DFT results

## Mg4As2O9 (P-3c1), -3.6% biaxial strain in the (0001) plane, other dimensions held
PET-OMAD-S (machine-learned potential) results
strain energy per atom: 35.84 meV per atom
mean in-plane normal stress in the tension-positive convention: -17.23 GPa

## Ge2VSbTe5 (P3m1)
HSEsol results
magnetic moment: 0.2 Bohr magnetons per atom

## Pb3Si (P-4m2)
PET-OMAD-S (machine-learned potential) results
remark: without LO-TO splitting
highest phonon wavenumber at q = 0 (without LO–TO splitting): 263 1/cm

## LiBe2Ge2 (P4/nmm)
WC results
average volume per atom: 14 A^3/atom